Calculations on W on Hf's site next to Zr on Hf's site in monoclinic HfO2 in P21/c (charge 0, spin 1, about C1 symmetry, nucleus: Hf with 7 O at 2.05 to 2.24 Å, 3.42 Å from the atom with the most spin) with r2SCAN on HSE06 geometries yield a net spin on the atom (in its Voronoi cell) of 0.005 electrons.

Calculations on the F_O-Si_Zr associate in monoclinic ZrO₂ (charge 0, spin 1/2, on the O site with 4 Zr at a mean 2.21 Å, about C1 symmetry, nucleus: O with 1 Si at 1.67 Å and 2 Zr at 2.13 to 2.20 Å, 1.67 Å from the atom with the most spin) with DD-PBE0 on HSE06 geometries (remark: this charge is never the stable one) yield an isotropic ¹⁷O hyperfine coupling a of -54.7 MHz, an axial ¹⁷O hyperfine coupling b (A∥ = a + 2b) of -10.1 MHz, a quadrupole coupling eQVzz/h of ¹⁷O of -2.88 MHz and a net spin on the atom (in its Voronoi cell) of 0.061 electrons.

Calculations on S on O's site next to a vacancy of Si in alpha-quartz SiO2 in P3221 (in its lowest form at each charge) with r2SCAN meta-GGA (remark: depends on the cell's size; not checked against measurements) yield a pressure coefficient of the transition level's height above the valence band (0/-2) of 43 meV/GPa and a pressure coefficient of the transition level's depth below the conduction band (0/-2) of 50 meV/GPa.

With HSE06 hybrid DFT, we obtain for a Ge atom (bonded to 1 H at 1.67 Å, 1 Si at 2.37 Å and 2 Ge at 2.41 Å; bonded to the added H; 0.9 Å into the Si0.5Ge0.5 from the interface) at interstitial H (charge +1; at the interface) in a stack of pseudomorphic Si0.5Ge0.5 on Si(001) (remark: one small model of the interface) an intrinsic-atomic-orbital (IAO) charge of Ge (ground state) of 0.19 e.

Calculations on the Li_Al-S_N associate in AlN (charge 0, spin 1/2, about Cs symmetry, nucleus: S with 1 Li at 2.17 Å and 3 Al at 2.19 to 2.26 Å, part of the defect, 3.12 Å from the atom with the most spin) with DD-PBE0 on HSE06 geometries yield a quadrupole coupling eQVzz/h of ³³S of 6.18 MHz and a net spin on the atom (in its Voronoi cell) of 0.040 electrons.

Calculations on the Al_Ga-Be_Ga associate in beta-Ga₂O₃ in C2/m, no. 12 (charge 0, spin 1/2, on the Ga site with 4 O at a mean 1.84 Å and the Ga site with 6 O at a mean 2.00 Å, about C1 symmetry, nucleus: Ga with 6 O at 1.94 to 2.09 Å, 4.2 Å from the atom with the most spin) with DD-PBE0 on HSE06 geometries (remark: the isotropic part lacks core polarization) yield an isotropic ⁶⁹Ga hyperfine coupling a of -3.03 MHz and an axial ⁶⁹Ga hyperfine coupling b (A∥ = a + 2b) of 0.23 MHz.

With HSE06 on r2SCAN geometries, we obtain for a Ga atom (bonded to 4 O at 1.82 to 1.88 Å) (the higher in coupling of 2 such) in indium gallium oxide (amorphous, 1 In per 2 Ga) (defect-free, quenched sample 5) (remark: such values missed their lab check; a learned potential made the glass; the sign means little, as η is near 1) a quadrupole coupling C_Q of ⁷¹Ga of -8.3 MHz.

Calculations on Ti(CH₂)(CH₃) adsorbed on the Si/Ti-terminated Ti₅Si₃(0001) surface with r2SCAN+rVV10//rev-vdW-DF2 (remark: the same calculation in rev-vdW-DF2 missed its lab check; run without spin, with rev-vdW-DF2's change with spin added; the program warned about an electronic state; some starts fell apart, so it may be short-lived) yield a formation energy (against Ti(s), CH4(g) and H2(g)) of 0.04 eV.

With HSE06 on r2SCAN geometries, we obtain for an O atom (bonded to 4 Zn; 3.80 Å from the defect) at interstitial H (charge +1; as a hydroxyl; nearest metals Ga at 2.4 Å, In at 2.5 Å, Zn at 2.6 Å, Zn at 2.7 Å and In at 3.2 Å) in a-InGaZnO (In:Ga:Zn = 2:1:3) (remark: such values missed their lab check; a learned potential made the glass; includes a lasting rearrangement of the glass) a quadrupole coupling C_Q of ¹⁷O of -1.61 MHz.

With r2SCAN meta-GGA, we obtain for Si at the coincidence interface of Rh(111) with Ti(0001) (most stable site, one solute atom per 1.00 nm², matched at 16:13 surface cells, rotated by 13.9°, Ti strained by 1.6% and 1.6%) (remark: an idealized interface, with no sites tried inside the Ti; a lower structure may exist) a shortest Si-Rh distance from the solute of 2.58 Å, a Bader charge of the Si solute of 0.59 e, a Hirshfeld magnetic moment of the Si solute of 0.00 μB and a Voronoi volume of the Si solute of 13.6 Å³.

With LDA on r2SCAN+rVV10 geometries, we obtain for a free-standing (-111) film of 6 cation layers cut from monoclinic (P21/c) ZrO2 (with 2 H2O taken up on each face, doped with 1 Sr for Zr and 1 O vacancy per 44 Å² cell, dopants in the second cation layer) (remark: not checked against measurements; sensitive to the arrangement of H) a change on doping in the vacuum-level step (face near the dopants minus far face) of -0.56 eV.

With r2SCAN+rVV10, we obtain for polar orthorhombic (Pca21) ZrO2 with Sn on 6.25% of the cation sites ((111) film at -2% biaxial strain, one quasi-random Zr30Sn2O64 cell, single domain, axis 1 the long one and 3 along the polarization as counted from fluorite) (remark: not checked against measurements) an elastic constant C11 of 413 GPa, an elastic constant C22 of 395 GPa, an elastic constant C33 of 366 GPa, an elastic constant C23 of 129 GPa, an elastic constant C13 of 124 GPa and an elastic constant C12 of 172 GPa.

Calculations on an ordered monolayer of the phosphonic acid C6H7O3P (R-PO(OH)2 → RPO3H* + H*, R = phenyl, H* on a surface anion) on unpassivated (110) face of rutile-structured SnO₂ with optB88-vdW on rev-vdW-DF2 geometries (remark: this kind of calculation missed its lab check; sensitive to the slab's thickness; at one density or more, not every molecule is bonded to the surface; at one density or more, protons moved, so the layer isn't quite the equation's product; at one density or more, a proton has passed between the heads, so the equation gives their average form) yield a packing density with the lowest energy per molecule (out of 2.33, 3.11 and 4.66) of 2.33 molecules/nm².

Calculations on one W adatom on the clean monoclinic WO₃(001) surface (unreacted with the surface) with rev-vdW-DF2 (remark: the same calculation in r2SCAN+rVV10 missed its lab check; may include a change of the surface itself; an atom lies within the surface; rests on an intact structure that is metastable against reacting with the surface) yield a binding energy against the free atom (positive if bound) of 6.86 eV.

With r2SCAN+rVV10//rev-vdW-DF2, we obtain for the reaction Ti(N(CH3)2)2Cl2* → Ti(N(CH3)2)Cl2* + N(CH3)2* on Al-terminated γ-TiAl(110) precovered with 7.3 Cl per nm² (1.37 nm² cell) (remark: the same calculation in rev-vdW-DF2 missed its lab check on clean surfaces' barriers; the layer has a lower arrangement that the search missed; the surface itself rearranges; counts from the reactant's rearranged layer; the top may be too high, as its layer is in a higher form than the reactant's; the search may have missed a lower arrangement of the layer; may include a further rebuilding of the surface; the layer is metastable; any barrier to entering the layer is left out; the slab's lower magnetic state isn't used) an energy of the transition state relative to the gas-phase reactant of -0.09 eV.

With binary-encounter-Bethe (BEB) theory on G0W0 levels//ωB97X-D3(BJ), we obtain for gaseous W(C2H4)(CO)4 (name: tetracarbonyl(ethylene)tungsten) (remark: not checked against measurements) an electron-impact ionization rate coefficient (Maxwellian electrons, kT = 2 eV) of 1.2e-15 m³/s, an electron-impact ionization rate coefficient (Maxwellian electrons, kT = 3 eV) of 6.7e-15 m³/s, an electron-impact ionization rate coefficient (Maxwellian electrons, kT = 5 eV) of 3.5e-14 m³/s and an electron-impact ionization rate coefficient (Maxwellian electrons, kT = 10 eV) of 1.7e-13 m³/s.

Calculations on AlH₃(N(CH₃)₃) adsorbed on Al/Ir-terminated IrAl(110) precovered with 2.9 PF₃ per nm² (1.02 nm² cell) with rev-vdW-DF2 (remark: a bond is so stretched that an adsorbate may be little more than its pieces; it may split as it lands) yield a net Bader charge on the adsorbate of 0.94 e, a work function change on adsorption of -1.64 eV and a highest harmonic wavenumber of the adsorbate of 3094 cm-1.

With r2SCAN meta-GGA, we obtain for Al/Cl co-doped o-Hf₀.₅Zr₀.₅O₂ (nonpolar Pbcn, Al on 6.25% of cation sites, Cl on 3.12% of anion sites) (stress-free, one quasi-random Hf15Zr15Al2O62Cl2 cell) (remark: not checked against measurements) an energy relative to the polar Pca21 phase of 8.9 meV per formula unit.

Calculations on a Zn atom (bonded to 4 O; 2.38 Å from the defect) at interstitial H (charge +1; as a hydroxyl; nearest metals Zn at 2.3 Å, Zn at 2.4 Å, Zn at 2.4 Å, Ga at 2.6 Å and Zn at 3.1 Å) in gallium zinc oxide (amorphous, 1 Ga per 5 Zn) with r2SCAN meta-GGA (remark: such values missed their lab check; a learned potential made the glass; includes a lasting rearrangement of the glass) yield a quadrupole coupling C_Q of ⁶⁷Zn of 10.1 MHz and a field-gradient asymmetry η of 0.44.

With ωB97X-D3(BJ), we obtain for gaseous YPhCl2 (name: dichloro(phenyl)yttrium) a Hirshfeld charge on the Y atom of 0.79 e, a Hirshfeld charge on the phenyl ligand of -0.16 e and a Hirshfeld charge on each Cl atom of -0.32 e.

Calculations on the reaction SiH4 → SiH3* + H* (dissociative adsorption) on bare Ti(0001) (1.19 nm² cell) with r2SCAN+rVV10 (remark: this method missed its lab check on barriers; no saddle was found; r2SCAN+rVV10's magnetism here may be an artefact) yield an activation barrier (from the start of the path) of 0.00 eV.

With RPBE on r2SCAN+rVV10 geometries, we obtain for a shorted capacitor of wurtzite Al0.67Sc0.33N (0001) between Mo(110) electrodes (8 cation planes thick, ordered alloy with zigzag chains of the rarer cation, bcc Mo strained to fit the film, abrupt single-domain model, with Al in place of all the outermost cations at its top interface, polarized toward the top interface) (remark: not checked against measurements) an out-of-plane electric field in the film (negative if it opposes the polarization) of 2.3 MV/cm.

With r2SCAN molecular dynamics, we obtain for the recoil ejection of H from the surface of Si₀.₅Ge₀.₅(100) with OH bound to the Si and H bound to the Ge of every dimer, alternately on either side of the row (kick along the outward normal to the H atom, which has 1 H-Ge bond to the surface and lies 0.64 Å below the highest atom, 1.22 nm² cell at 0 K) (remark: not checked against measurements) a threshold recoil energy of 3.23 eV and a ratio of the threshold recoil energy to the frozen-atom removal energy of 1.02.

Calculations on a C atom (bonded to 1 H at 1.09 Å and 3 Si at 1.86 to 1.87 Å; bonded to the added H; 3.9 Å into the 4H-SiC from the interface at the Si face (0001) of 4H-SiC) at a Si vacancy with added 3 H (charge -1; 3.4 Å into the 4H-SiC from the interface at the Si face (0001) of 4H-SiC) in a stack of SiO2 on the polar faces of 4H-SiC with HSE06 ΔSCF (remark: atoms' shifts narrowly missed their lab check; one small model of the interface) yield a core-level C 1s binding-energy shift (relative to the same atom without the defect) of -0.50 eV.

With r2SCAN+rVV10, we obtain for polar orthorhombic (Pca2_1) Hf₀.₅Zr₀.₅O₂, Gd on 6.25% of cation sites, Ge on 3.12% of cation sites, compensating O vacancies on 1.56% of O sites (stress-free, one quasi-random Zr15Hf14Gd2GeO63 cell, single domain, axis 1 the long one and 3 along the polarization as counted from fluorite) (remark: not checked against measurements) an elastic constant C11 of 330 GPa, an elastic constant C22 of 386 GPa, an elastic constant C33 of 385 GPa, an elastic constant C23 of 129 GPa, an elastic constant C13 of 109 GPa and an elastic constant C12 of 136 GPa.

Calculations on the Li_Zn-Li_Zn associate in InGaZnO₄ in P2/m, no. 10 (Ga and Zn ordered in rows, charge -1, spin 1/2, about Cs symmetry, nucleus: In with 6 O at 2.14 to 2.26 Å, 3.06 Å from the atom with the most spin) with r2SCAN on HSE06 geometries yield a quadrupole coupling eQVzz/h of ¹¹⁵In of 210 MHz and a net spin on the atom (in its Voronoi cell) of -0.003 electrons.

Calculations on Ta_Al in α-Al₂O₃ (charge -1, spin 3/2, about C3 symmetry, nucleus: Ta with 6 O at 2.11 to 2.16 Å, part of the defect and with the most spin) with PBEsol on HSE06 geometries (remark: transition-metal guests' couplings missed their lab check; the orbital term is left out, and may be large; the isotropic part lacks core polarization) yield an axial ¹⁸¹Ta hyperfine coupling b (A∥ = a + 2b) of 0.33 MHz.

With harmonic transition-state theory on rev-vdW-DF2, we obtain for Co(tmeda)Cl₂* + Si* → Co(tmeda)Cl* + SiCl* on Co(0001) (tmeda: tetramethylethylenediamine) (remark: this method missed its lab check on barriers; a bond is so stretched that an adsorbate may be little more than its pieces; close to its periodic image, so may depend on the cell's size; only an estimate, as no saddle converged; further bonds break past the saddle) a log10 of the forward rate constant in s⁻¹ (200 °C, per site at unit coverages) of 8.3, a log10 of the forward rate constant in s⁻¹ (300 °C, per site at unit coverages) of 9.2 and a log10 of the forward rate constant in s⁻¹ (400 °C, per site at unit coverages) of 9.8.

With rev-vdW-DF2//r2SCAN+rVV10, we obtain for acetylacetone (enol) adsorbed on fluorinated anatase TiO2(001), with 4.7 terminal F per nm² (coverage 0.78 per nm², intact) (remark: not checked against measurements; the real surface's reconstruction is left out) an adsorption energy (negative if bound) of -1.04 eV.

Calculations on the reaction Ti(C6H6)2(g) + 4 SiH3Cl(g) → TiSi2(s) + C6H6(g) + 2 SiCl2(g) + 3 C2H2(g) + 6 H2(g) with CCSD(T) with measured sublimation enthalpies and rev-vdW-DF2's formation energy of the solid yield a reaction enthalpy at 298 K of 7.14 eV.

Calculations on the reaction HI* → H* + I* on Ru(0001) precovered with 1.3 cod per nm² (1.59 nm² cell, cod: 1,5-cyclooctadiene) with harmonic transition-state theory on RPBE//rev-vdW-DF2 (remark: the saddle is mainly another motion than the bond's breaking) yield a log10 of the forward rate constant in s⁻¹ (200 °C) of 12.5, a log10 of the forward rate constant in s⁻¹ (300 °C) of 12.7, a log10 of the forward rate constant in s⁻¹ (400 °C) of 12.8 and a log10 of the backward rate constant in s⁻¹ (300 °C, per site at unit coverages) of -6.4.

With r2SCAN meta-GGA, we obtain for an O atom (bonded to 3 In and 1 Zn; 3.16 Å from the defect) at interstitial H (charge -1; as H on metal; nearest metals In at 1.8 Å, Zn at 2.1 Å, Ga at 2.7 Å, Zn at 3.1 Å and Ga at 3.5 Å) in amorphous In-Ga-Zn oxide (In:Ga:Zn = 3:2:1) (remark: not checked against measurements; a learned potential made the glass; usually not the lowest form at this charge; without the cell's charged background, about 0.2 eV higher per unit of positive charge; with the core hole its sign may differ) an initial-state O 1s binding-energy shift (relative to its element's mean in the defect-free film) of -0.33 eV and an initial-state O 1s binding-energy shift (relative to the same atom without the defect) of -0.08 eV.